Crystal & Space group & Case & Method & Remark & E_form [eV] \\
\hline
barium nickel tetrafluoride & Cmc21, No. 36 & neutral Ba-site vacancy (V_Ba), Ba-rich regime & r2SCAN+U & - & 12.39 \\
Cu4 La1 P3 & P4/nmm, No. 129 & neutral P-site vacancy (V_P), P-rich growth conditions, 2c site at fractional coordinates (0.25, 0.25, 0.47) & DFT (r2SCAN) & ends as Cu on P's site beside a vacancy of Cu & 1.72 \\
Cr1 F6 Nb1 & I4/mmm, No. 139 & neutral Cr-site vacancy (V_Cr), Cr-rich regime & r2SCAN+U & - & 1.15 \\
LiErO2 & P21/c & neutral Er vacancy, Er-rich & DFT (r2SCAN) & ends as another defect, in which one Li atom has moved into the empty site & 13.28 \\
K(IF5)2(HF2) & I4/mcm & neutral F vacancy, site 8h at 0.29 0.79 0, F-rich & DFT (r2SCAN) & - & 3.36 \\
strontium iron arsenide & I4/mmm, No. 139 & neutral Fe-site vacancy (V_Fe), Fe-rich regime & DFT (r2SCAN) & - & 0.58 \\
CaFe2O4-type BaGd2O4 & - & neutral Ba-site vacancy (V_Ba), Ba-rich regime & DFT (r2SCAN) & - & 7.69 \\
O1 Zr3 & R-3c, No. 167 & neutral Zr-site vacancy (V_Zr), Zr-rich regime & DFT (r2SCAN) & - & 3.04 \\
Al3 Hf2 & Fdd2, No. 43 & neutral Al-site vacancy (V_Al), Wyckoff position 8a at (0, 0, 0.13), Al-rich limit & DFT (r2SCAN) & - & 2.39 \\
Ca2SnGe2 & P4/mbm & neutral Ge vacancy, Ge-rich & DFT (r2SCAN) & - & 0.67 \\
Co2 Mn1 Si1 & P4/mmm, No. 123 & neutral Co-site vacancy (V_Co), Co-rich regime & DFT (r2SCAN) & - & 1.82 \\
Cu1 La1 Se2 & P21/c, No. 14 & neutral Se-site vacancy (V_Se), in the selenium-rich limit, 4e position at fractional coordinates 0.41, 0.11, 0.72 & DFT (r2SCAN) & - & 3.56 \\
Ba1 Lu2 O4 & Pnma, No. 62 & neutral Ba-site vacancy (V_Ba), Ba-rich regime & DFT (r2SCAN) & - & 7.31 \\
zirconium sulfocarbide MAX phase & P63/mmc, No. 194 & neutral Zr-site vacancy (V_Zr), Zr-rich regime & DFT (r2SCAN) & - & 4.39 \\
As4 Ga4 Hg1 Se1 & R3m, No. 160 & neutral Se-site vacancy (V_Se), Se-rich regime & r2SCAN+rVV10 & - & 1.47 \\
Ge2 Ru2 Sr1 & I4/mmm, No. 139 & neutral Sr-site vacancy (V_Sr), Sr-rich regime & DFT (r2SCAN) & - & 3.93 \\